DFT results

Crystal & Symmetry & Case & Method & Remark & Atomic volume [Å³/atom] \\
\hline
MnFe$_4$ intermetallic & I4/mmm, tetragonal & ε$_{biax}$ = +2% in the (001) plane & MEAM (force field) & doubtful: it relaxed to a cell whose proportions differ from the given one's by over 8% & 12.0 \\